DFT results

Si vacancy containing extra H near the interface of amorphous SiO2 on amorphous InGaZnO4, 1.8 Å into the amorphous SiO2 from interface 1 by DFT-HSE06 (remark: one site in one model; a metastable level; includes a wider rearrangement of the stack; this method missed its lab check) → thermodynamic transition level ε(+1/0) relative to the valence band maximum of amorphous InGaZnO4 2.41 eV, thermodynamic transition level ε(0/-1) relative to the valence band maximum of amorphous InGaZnO4 1.83 eV